a 5-atom Pd cluster on monolayer WSe2 (lowest flat-lying form) was studied in r2SCAN+rVV10, where its shortest Pd-Pd bond length in the cluster equals 2.70 angstrom, its shortest bond length to surface Se equals 2.38 angstrom, its total Bader charge of the cluster equals -0.06 e, its cluster net spin magnetic moment from Hirshfeld analysis equals 0.0 μB and its cluster adhesion energy referenced to the unrelaxed gas-phase cluster in its supported shape (positive means bound) equals 5.07 eV.
a 6-atom Pd cluster on hydroxylated α-Al2O3(0001), with 15.3 bridging OH per nm² (lowest flat-lying form) was studied in r2SCAN+rVV10 (remark: may include a change of the surface itself; the flat form may be barely stable, or a saddle; the flat form isn't level), where its shortest Pd-Pd bond length in the cluster equals 2.51 angstrom, its shortest bond length to surface H equals 2.15 angstrom, its total Bader charge of the cluster equals -0.04 e, its cluster net spin magnetic moment from Hirshfeld analysis equals 3.9 μB and its cluster adhesion energy referenced to the unrelaxed gas-phase cluster in its supported shape (positive means bound) equals 2.74 eV.
Pd_6 cluster on the clean GaN(10-10) surface (energetically best mounded or standing shape) was studied in r2SCAN+rVV10, where its shortest Pd-Pd bond length in the cluster equals 2.53 angstrom, its shortest bond length to surface N equals 2.14 angstrom, its total Bader charge of the cluster equals -0.10 e, its cluster net spin magnetic moment from Hirshfeld analysis equals 0.0 μB and its cluster adhesion energy referenced to the unrelaxed gas-phase cluster in its supported shape (positive means bound) equals 9.47 eV.
Within r2SCAN+rVV10, Pd_6 on Ru(0001)-(2×2)-O (0.25 ML, hcp sites) (energetically best mounded or standing shape) (remark: the slab's magnetism may be an artefact) is found to have a shortest Pd-Pd bond length in the cluster of 2.57 angstrom, a shortest bond length to surface Ru of 2.61 angstrom, a total Bader charge of the cluster of -0.28 e, a cluster net spin magnetic moment from Hirshfeld analysis of 0.0 μB and a cluster adhesion energy referenced to the unrelaxed gas-phase cluster in its supported shape (positive means bound) of 11.79 eV.